{"formula": "gaseous Pd(hfac)", "case": "name: (hexafluoroacetylacetonato)palladium", "xc": "G0W0@ωB97X-D3(BJ)//ωB97X-D3(BJ)", "remark": "not checked against measurements", "binding energy of occupied level 25 counted down from the HOMO, degenerate levels counted once [eV]": 18.5, "binding energy of occupied level 26 counted down from the HOMO, degenerate levels counted once [eV]": 20.4, "binding energy of occupied level 27 counted down from the HOMO, degenerate levels counted once [eV]": 20.9, "binding energy of occupied level 28 counted down from the HOMO, degenerate levels counted once [eV]": 22.0, "binding energy of occupied level 29 counted down from the HOMO, degenerate levels counted once [eV]": 23.7, "binding energy of occupied level 30 counted down from the HOMO, degenerate levels counted once [eV]": 24.6}
{"formula": "gaseous InCl(NEt2)", "case": "name: chloro(diethylamido)indium", "xc": "G0W0@ωB97X-D3(BJ)//ωB97X-D3(BJ)", "remark": "not checked against measurements", "binding energy of occupied level 25 counted down from the HOMO, degenerate levels counted once [eV]": 23.7, "binding energy of occupied level 26 counted down from the HOMO, degenerate levels counted once [eV]": 24.0, "binding energy of occupied level 27 counted down from the HOMO, degenerate levels counted once [eV]": 24.0, "binding energy of occupied level 28 counted down from the HOMO, degenerate levels counted once [eV]": 25.0, "binding energy of occupied level 29 counted down from the HOMO, degenerate levels counted once [eV]": 28.0, "binding energy of occupied level 30 counted down from the HOMO, degenerate levels counted once [eV]": 28.8}